orthorhombic MnGaSi(001) surface in Pnma (non-spin-polarized) was studied in r2SCAN, where its surface formation energy equals 1.89 J m-2.
Within r2SCAN+rVV10, hexagonal MgTe(10-13) surface in P6_422 (remark: perhaps lowered by a distortion) is found to have a surface formation energy of 0.45 J m-2.
tetragonal MnGeO4(110) surface in I4_1md was studied in r2SCAN+U, where its surface formation energy equals 1.34 J m-2.
Within r2SCAN, the (012) surface of MgSi in P21/m is found to have a surface formation energy of 0.74 J m-2.
Within r2SCAN, trigonal Mg2ZnP2(0001) surface in P3m1 is found to have a surface formation energy of 0.71 J m-2.
Within r2SCAN, cubic Ta6IrAu(111) surface in Pm-3 is found to have a surface formation energy of 2.83 J m-2.
triclinic NaAuNb4Br4F24(010) surface in P-1 was studied in r2SCAN+rVV10 (remark: perhaps lowered by a distortion), where its surface formation energy equals 0.36 J m-2.
Within r2SCAN, the (01-12) surface of ZrNb3Fe8 in P3m1 is found to have a surface formation energy of 2.64 J m-2.
rhombohedral ZrCo3(10-11) surface in R-3m was studied in r2SCAN, where its surface formation energy equals 2.27 J m-2.
Within r2SCAN+rVV10, the (110) surface of AgZn2GaS4 in Pmn21 is found to have a surface formation energy of 0.51 J m-2.
Within r2SCAN+rVV10, tetragonal Tl2BeSnTe4(110) surface in I-42m (alternative termination) (remark: may be polar) is found to have a surface formation energy of 0.55 J m-2.
orthorhombic IrCuZn3(311) surface in Cmmm was studied in r2SCAN, where its surface formation energy equals 1.33 J m-2.
hexagonal Nb2Mn3Si(11-23) surface in P6_3/mmc was studied in r2SCAN, where its surface formation energy equals 2.48 J m-2.
Within r2SCAN, orthorhombic Co3NiPt5(001) surface in Cmcm is found to have a surface formation energy of 2.20 J m-2.
Within r2SCAN, orthorhombic MgCuAs(210) surface in Pnma is found to have a surface formation energy of 0.65 J m-2.
Within r2SCAN, the (221) surface of Hf3NbH8 in Pm-3m is found to have a surface formation energy of 1.44 J m-2.